| Crystal | Case | Theory | Remark | Result |
|---|---|---|---|---|
| BPSG with an atomic ratio B:P:Si = 3:2:14 (modeled as Si28B6P4O75) | reaction P-O + CH3OH → P-OCH3 + H-O of one molecule with one P-O bond, single typical bond, r = 1.59 Å, nearest neighbors 4 O for the attacked P and 1 P + 1 Si for the leaving O, θ = 129° at that O, molecule alongside but not yet reacted | r2SCAN+rVV10 | the glass is a bond-switching model | d(P–O) between the attacked and leaving atoms 1.58 Å; d(P–O) between the attacked atom and the O from the molecule 3.49 Å; distance between the O of the molecule and the transferred H 0.97 Å; internuclear distance r from the migrating H to the leaving-group O 4.15 Å |
| Al-W co-doped m-ZrO2 (P21/c), 6.25 cat% Al and 3.12 cat% W | fully relaxed, single Zr29Al2WO64 SQS | HSE06 on r2SCAN+rVV10 geometries | not checked against measurements | highest occupied level relative to that of the polar Pca2_1 phase, aligned at the anions 0.06 eV; CBO with respect to the polar Pca21 phase, aligned at the anions -0.14 eV |